rev-vdW-DF2 gives SiBr3 on Si-terminated C54-TiSi2(111) a smallest bond length between Si of the adsorbate and Ti of the surface of 2.59 Å, a shortest adsorbate-surface Si-Si bond length of 2.87 Å and a maximum Br-Si bond length within the adsorbate of 2.34 Å.